{"formula": "MgCu2ZrC2", "sg": "P4/mmm", "case": "neutral Cu vacancy, 24-atom cell", "xc": "DFT (PBE)", "density of states within about 0.4 eV of the Fermi energy [states/eV per atom]": 0.477}
{"formula": "SnNbSe4", "sg": "P2/m", "xc": "DFT (PBE)", "density of states within about 0.4 eV of the Fermi energy [states/eV per atom]": 0.415}
{"formula": "Cu", "sg": "I4/mmm", "case": "Cu_i^{×} defect, under -0.8% of biaxial strain in the (001) plane, 27-atom cell", "xc": "DFT (PBEsol)", "remark": "doubtful", "density of states within about 0.4 eV of the Fermi energy [states/eV per atom]": 0.267}
{"formula": "PtSeTe", "sg": "P3m1", "xc": "rVV10", "density of states within about 0.4 eV of the Fermi energy [states/eV per atom]": 0.329}
{"formula": "Ga4Ru3", "sg": "P-1", "case": "V_Ga^{×} defect (6-fold site), 35-atom cell", "xc": "DFT (PBEsol)", "density of states within about 0.4 eV of the Fermi energy [states/eV per atom]": 0.733}
{"formula": "B1 InN", "xc": "PW91", "density of states within about 0.4 eV of the Fermi energy [states/eV per atom]": 0.024}
{"formula": "Ti4AlC2Sb", "sg": "P-6m2", "xc": "DFT (PBE)", "density of states within about 0.4 eV of the Fermi energy [states/eV per atom]": 0.498}
{"formula": "TiH", "sg": "Fm-3m", "case": "neutral Ti vacancy, 54-atom cell", "xc": "rSCAN", "density of states within about 0.4 eV of the Fermi energy [states/eV per atom]": 0.770}